C14H12CoN2O10 in P-1, #2 was studied in LDA, where its net magnetization equals 0.08 μB/atom. Within r2SCAN, ordered Hg0.5Mg0.5Se0.25Te0.75 in P3m1, #156 is found to have an atomic volume of 33.2 Å³/atom. Within HSEsol, BaRhSO6 in P312, #149 (remark: doubtful: the cells may differ in a second way, such as a distortion that only some of them made, so their differences needn't come from the stated change) is found to have a theoretical band-gap energy of 0.00 eV. Within PBEsol0, LiYTi2O6 in R3, #146 is found to have a theoretical lowest direct bandgap of 5.593 eV. CoCuAuNi2 in P4mm, #99 (+1.6% (001) biaxial strain) was studied in HSE06 (remark: doubtful), where its atomic volume equals 13.3 Å³/atom. Within MACE-MPA-0 (machine-learned potential), Fe4CoAl5 in P4/mmm, #123 (remark: without LO-TO splitting) is found to have an ω_max(Γ) of 327 cm^-1. Within MS1, Mo2ZrSnS8 in P2/m, #10 (remark: doubtful: it includes the strain energy of another functional's geometry) is found to have an enthalpy of formation of -0.69 eV atom⁻¹. Within rVV10, NbW3Se7Te in P3m1 is found to have a DOS within ~0.4 eV of EF of 0.289 states/eV per atom. Within r2SCAN, NaMoW2Se3 in P21/m, #11 is found to have an atomic volume of 21.6 Å³/atom. Sn3Br4I2 in P-3m1 (+1% biaxial strain in the (0001) plane) was studied in r2SCAN, where its theoretical lowest direct bandgap equals 2.125 eV. Within PBEsol, In5BP6 in C2/m, #12 (at 10 gigapascals) is found to have a DOS within ~0.4 eV of EF of 0.335 states/eV per atom. Within PBEsol, MgSnCSe in Pmm2, #25 is found to have a theoretical band-gap energy of 0.27 eV.